β-berlinite (AlPO4): calculated and measured properties

### Lattice constant a
| source | value | notes |
|---|---|---|
| r2SCAN | 5.115 Å | calculated |
| experiment | 5.029 Å | high-quartz, high-temperature form |

### Lattice constant c
| source | value | notes |
|---|---|---|
| r2SCAN | 11.26 Å | calculated |
| experiment | 11.05 Å | high-quartz, high-temperature form |